First-principles data

## PtSnSb (Pmn21)
GGA-PBEsol results
bulk modulus B: 104 GPa

## Zr₃B₄ (Immm, #71)
MACE-MPA-0 (machine-learned potential) results
average volume per atom: 12.2 Å^3/atom

## NaSnGaF₆ (P3, #143)
r²SCAN+rVV10 results
remark: without LO-TO splitting
highest Γ-point phonon frequency: 532 1/cm

## Ti₂MoAl (Fm3̄m, #225)
HSE results
calculated E_gap: 0.00 eV

## Li₂AlF₆ (P3̄m1, #164)
GGA-PBEsol results
formation energy: -2.76 eV/atom

## InAl₂As₂P (Pm, #6)
PBEsol+D3 results
calculated E_gap: 1.38 eV

## Na₂SnTeO₆ (R3, #146), +2% uniaxial strain along [0001]
r²SCAN results
ε(0): 7.6

## InGeCrF₆ (P3, #143), +0.75% uniaxial strain along [11-20]
r²SCAN+rVV10 results
maximum atom-resolved spin moment: 2.514 μB